Calculations on the recoil ejection of SiF2 from the surface of surface obtained by adding 5.1 HF units per nm² to clean Si(100) with p(2×2) dimer buckling (T = 0 K, supercell area 1.18 nm², outward normal recoil of the whole SiF<sub>2</sub> species, with its Si atom 1.37 Å deeper than the topmost atom and 2 Si–Si bonds to the surface) with RPBE on r2SCAN geometries (remark: the same calculation in r2SCAN missed its lab check on differences between elements' cohesive energies) yield an energy cost of removing a neutral SiF<sub>2</sub> group with both fragment and surface held rigid of 2.77 eV.